| Compound | Case | Theory | Remark | O K-edge absorption cross section at the 1st of 2 peaks [Mb] | O K-edge absorption cross section at the 2nd of 2 peaks [Mb] |
|---|---|---|---|---|---|
| amorphous InGaZnO₄ with a low mass density of 5.53 g cm⁻³ | O atom (neighbours Ga at 1.85 Å (which has 4 O), Zn at 2.04 Å (3 O), Zn at 2.05 Å (5 O), In at 2.14 Å (5 O)), defect-free, quenched sample 3, 1 eV broadening, energy scale calibrated to ZnO's measured peak | r²SCAN with a full core hole | not checked against measurements; a learned potential made the glass | 1.33 | 0.83 |